Si(100)-(2×1) with 0.5 ML NH2 and 0.5 ML H (one of each on every dimer, NH2 all on one side of the row), band of the Hf-Cl stretch of Cl bonded to Hf (the lower in wavenumber of 2 such; one mode per cell) at the reacting site after the step N-H* + HfCl4 → N-HfCl3* + HCl, lateral cell size 1.2 nm² by DFT (PBEsol) (remark: not checked against measurements; the product may have lower forms; less sure, as it couples to atoms that were held) → IIR per cell (E ⊥ surface) 0.1 km/mol
Hf2Si2O5N2 with an amorphous structure, reaction Hf-O + H2 → Hf-H + H-O of one molecule with one Hf-O bond, at one 2.11 Å bond picked for a low product, with the attacked Hf bonded to 4 O and 2 N, and the leaving O to 3 Hf at angles of 91° and 122° to the bond by r2SCAN+rVV10 (remark: barely checked against measurements; a learned potential made the glass; probably about 0.2 eV too low, to judge by coupled cluster on molecules; the search is unsure in glasses with a metal) → saddle-point energy (isolated molecule + pristine glass taken as zero) 1.34 eV, activation energy relative to the molecule's lowest-energy state next to the bond 0.51 eV
beta-Ga2O3, Ga-site Ce, octahedral Ga site, +1 charge state, free-carrier scattering neglected, defect concentration 1×10²⁰ cm⁻³, directionally averaged by r2SCAN + T-matrix and Boltzmann transport (remark: this method missed its lab check on dopants that give free carriers) → phonon thermal conductivity at 300 K with the defect's mass mismatch but unchanged force constants 17.2 W/(m K)
zinc-blende GaSb (F-43m), Se on Sb's site by DD-RSH-CAM (remark: a further charge may be stable; this method missed its lab check) → highest stable charge state 1 e, lowest thermodynamically stable charge state 0.00 e
hydroxylated α-cristobalite SiO2(101) (single silanols, 4.9 OH/nm²), band of the symmetric C-H stretch of CH2 bonded to C and Mo (one mode per cell) at the reacting site after the step O-MoCl4* + BEt3 → O-MoEtCl3* + BEt2Cl (earlier: MoCl5 binds at O-H and loses Cl as HCl), lateral cell size 1.6 nm² by rev-vdW-DF2 (remark: not checked against measurements; the product may have lower forms) → IIR per cell (E ⊥ surface) 4.1 km/mol
H3PO4-mediated Si–N bond breaking with H3O⁺ participation in the SiF3-NHSiH3 cluster model of SiN_x in aqueous media, with 3 extra water molecules treated explicitly, 1 mol L⁻¹ preassembled etchant, via an associative pathway by ωB97M-V/SMD//B3LYP-D4 (remark: this method missed its lab check) → electronic complexation energy (reactant complex minus separated reactants) -40.1 kJ mol⁻¹, electronic energy of the first saddle point (Si–O bond formation) measured from the separated reactants -40.6 kJ mol⁻¹, ΔE(TS2, H transfer) relative to separated reactants -36.6 kJ mol⁻¹
amorphous In-Ga-O with In:Ga = 1:1, In atom (with a share of the trapped electrons; neighbours O at 2.13, 2.19 and 2.28 Å; nearest metal Ga at 3.42 Å; 2.4 Å from the defect) at interstitial H (charge -1; as a hydroxyl; nearest metals In at 2.4 Å, Ga at 2.4 Å, Ga at 2.5 Å, Ga at 2.8 Å and Ga at 3.1 Å) by HSE06 ΔSCF on r2SCAN geometries (remark: not checked against measurements; a learned potential made the glass; it may ionize in a larger cell; metals trap two of the electrons, and in HSE06 such forms are almost never as stable as charge +1; without the cell's charged background, about 0.2 eV higher per unit of positive charge) → In 3d core-level binding energy shift relative to the In average in the defect-free film -1.12 eV
amorphous In-Zn-O with In:Zn = 1:5, Zn atom (bonded to 3 O at 1.89 to 1.97 Å), no defects, quench #6 by LAK on r2SCAN geometries (remark: such values missed their lab check; a learned potential made the glass) → C_Q(⁶⁷Zn) 45.6 MHz
freestanding (0001)-oriented film of wurtzite GaN (P63mc, 7 cation layers thick), 2×2 lateral cell, 3 adsorbed OH⁻ on the positive polar face and 3 H⁺ on the negative one, 1 In on Ga sites per 35 Å² in the first cation layer of the positive face by r2SCAN+rVV10 (remark: this method missed its lab check) → E_seg of In from mid-film, negative = favorable -1.356 eV per In
Y,Nb-codoped polar orthorhombic HfO2 (Pca2₁) with 6.25% Y and 6.25% Nb on the cation sites, 0% biaxial strain relative to the polar phase's (001) plane, lowest-energy orientation for this phase, one Hf28Y2Nb2O64 SQS cell by DFT (PBEsol) (remark: not checked against measurements) → calculated band gap Eg (counting any defect levels) 3.14 eV
a-In–Ga–Zn–O with cation ratio In:Ga:Zn = 1:1:4, O atom (neighbours Ga at 1.92 Å (which has 4 O), Zn at 1.96 Å (4 O), Zn at 2.03 Å (3 O), Zn at 2.15 Å (5 O); 2.89 Å from the defect) at an O vacancy (charge 0; the missing O was bonded to 1 Ga and 2 Zn; nearest metals Ga at 1.5 Å, Zn at 1.7 Å, Zn at 2.2 Å, Zn at 3.1 Å and Zn at 3.2 Å) by LAK with a full core hole on r2SCAN geometries (remark: such values missed their lab check; a learned potential made the glass) → E_onset(with defect) − E_onset(without defect) for the same atom's O K-edge absorption -0.38 eV, centre-of-gravity shift of the O K-edge absorption spectrum with respect to the same atom in the defect-free cell 0.14 eV
elementary step Mo((CH3)3CN)2(N(CH3)2)2(ads) → Mo((CH3)3CN)2(CH3NCH2)(N(CH3)2)(ads) + H(ads) on CH3-precovered Mo(110) (5.7 CH3 nm⁻²), simulation cell of 1.75 nm² in the surface plane by RPBE//rev-vdW-DF2 (remark: getting through the layer probably has a higher barrier; it binds differently on the clean surface) → difference in gas-referenced transition-state energy between the covered and clean surfaces (covered − clean) 5.39 eV